| Compound | Space group | Case | Method | Remark | Result |
|---|---|---|---|---|---|
| alpha-quartz SiO2 | P3221 | Mg on Si's site next to Sn on Si's site, charge -1, spin 1/2, about C1 symmetry, nucleus: Si with 4 O at 1.60 to 1.62 Å, 4.62 Å from the atom with the most spin | HSE06 | HSE06, which gave the structure, may spread the hole too far; the isotropic part lacks core polarization | isotropic ²⁹Si hyperfine coupling a 0.94 MHz; axial ²⁹Si hyperfine coupling b (A∥ = a + 2b) -0.08 MHz |
| 2×1 reconstruction of clean Si0.75Ge0.25(001) | - | band of the symmetric P-H stretch of PH2 bonded to Si (one mode per cell) at the reacting site after the step PH3(g) → PH2* + H* (at the two atoms of one dimer (bare Si and bare Si)), 2.4 nm² cell | r2SCAN+rVV10 | the product may have lower forms | mean length of the stretching bonds 1.425 Å; Cartesian force constant between the bond's two atoms (along the bond) 19.4 eV/Å² |